HfZr2TiSi6Se2 in Amm2 was studied in r2SCAN, where its G equals 76 GPa and its Young's modulus equals 180 GPa.

TaNbMo2B4 in Pm was studied in PBEsol, where its G equals 206 GPa and its Young's modulus equals 506 GPa.

Ca23CeW7PoO48 in P-1 was studied in r2SCAN, where its G equals 66 GPa and its Young's modulus equals 168 GPa.

ordered RuGe0.5Si0.5 in Fm-3m was studied in r2SCAN, where its G equals 98 GPa and its Young's modulus equals 261 GPa.

Within r2SCAN, Mg3MnNi5 in P-3m1 is found to have a G of 63 GPa and a Young's modulus of 161 GPa.

Sr2Al3O6 in I-43m was studied in r2SCAN, where its G equals 33 GPa and its Young's modulus equals 74 GPa.

Within r²SCAN+rVV10, Pb3TiO8 in P2/c is found to have a G of 57 GPa and a Young's modulus of 152 GPa.

Mo3Te3I in R-3 was studied in r2SCAN, where its G equals 16 GPa and its Young's modulus equals 41 GPa.